tetragonal La4ZrAs5 (#79) by r²SCAN+rVV10 → mean Bader basin volume (La) 22.5 Å³, mean Bader basin volume (Zr) 16.4 Å³, mean Bader basin volume (As) 33.1 Å³
Ba3AuAs (C2/m) by r²SCAN+rVV10 → mean Bader basin volume (Ba) 31.9 Å³, mean Bader basin volume (Au) 46.7 Å³, mean Bader basin volume (As) 43.2 Å³
KNaCa2Bi2 (P4mm) by r²SCAN+rVV10 → mean Bader basin volume (K) 25.8 Å³, mean Bader basin volume (Na) 14.4 Å³, mean Bader basin volume (Ca) 17.1 Å³, mean Bader basin volume (Bi) 77.0 Å³
triclinic LiAg2ZnCl6 (#1) by r2SCAN → mean Bader basin volume (Li) 3.9 Å³, mean Bader basin volume (Ag) 18.4 Å³, mean Bader basin volume (Zn) 12.4 Å³, mean Bader basin volume (Cl) 29.1 Å³
CrS6F2 (C2/m) by r²SCAN+rVV10 → mean Bader basin volume (Cr) 11.8 Å³, mean Bader basin volume (S) 21.0 Å³, mean Bader basin volume (F) 14.5 Å³
infinite-layer barium cuprate by r2SCAN → mean Bader basin volume (Ba) 22.2 Å³, mean Bader basin volume (Cu) 12.8 Å³, mean Bader basin volume (O) 12.7 Å³
Zr3Pd7 (C2/m) by r2SCAN → mean Bader basin volume (Zr) 13.0 Å³, mean Bader basin volume (Pd) 18.1 Å³
tetragonal Nb2W3 (#139) by r2SCAN → mean Bader basin volume (Nb) 14.2 Å³, mean Bader basin volume (W) 18.3 Å³
orthorhombic Au4InGeSb2 (#69) by r2SCAN → mean Bader basin volume (Au) 24.3 Å³, mean Bader basin volume (In) 19.1 Å³, mean Bader basin volume (Ge) 17.9 Å³, mean Bader basin volume (Sb) 21.8 Å³
Ca8Al2Bi (Immm) by r2SCAN → mean Bader basin volume (Ca) 19.6 Å³, mean Bader basin volume (Al) 66.2 Å³, mean Bader basin volume (Bi) 64.4 Å³
Ca4SiN4 (P-1) by r2SCAN → mean Bader basin volume (Ca) 12.9 Å³, mean Bader basin volume (Si) 3.7 Å³, mean Bader basin volume (N) 18.8 Å³
trigonal HfZrInC (#164) by r2SCAN → mean Bader basin volume (Hf) 14.4 Å³, mean Bader basin volume (Zr) 14.5 Å³, mean Bader basin volume (In) 28.5 Å³, mean Bader basin volume (C) 14.6 Å³